DFT results

Q: What does GGA-PBE give for a neutral Al vacancy defect (Vac_Al) (site 2 of 2) in Al2InP3 (P3m1, no. 156) (relative to the pure elements, supercell of 24 atoms)?
A: The formation enthalpy is 4.66 eV.

Q: What does GGA-PBE give for neutral O at an interstitial site (O_i) in tetragonal WSi2 (I4/mmm, no. 139) (supercell of 27 atoms)?
A: The electronic density of states near the Fermi level (within about 0.4 eV) is 0.196 states/eV per atom.

Task: estimate the PBE+D3 result for Bi2Sb2STe5 (Pm, no. 6) (remark: doubtful: the gap is so narrow that the bands may be inverted).
Answer: reciprocal of the direction-averaged inverse hole effective mass 0.094 m0

Q: What does LDA give for the TaSiC2 (11-20) surface (R3m, no. 160) (6.4 Å thick layer) (remark: doubtful: the gap is so narrow that the bands may be crossed or inverted)?
A: The calculated VBM–CBM gap is 0.14 eV.